DFT results

amorphous ternary oxide containing indium and zinc in a mole ratio of 2 to 1, In atom (bonded to 6 O; 3.94 Å from the defect) at an O vacancy holding one H (charge +1; as H on metal; the missing O was bonded to 3 In and 1 Zn; nearest metals In at 2.1 Å, In at 2.2 Å, In at 2.5 Å, Zn at 2.7 Å and In at 3.6 Å) by r2SCAN (remark: such values missed their lab check, which had only other elements; a learned potential made the glass; includes a lasting rearrangement of the glass) => C_Q (e²qQ/h) of ¹¹⁵In 179 MHz, electric-field-gradient (EFG) asymmetry η 0.25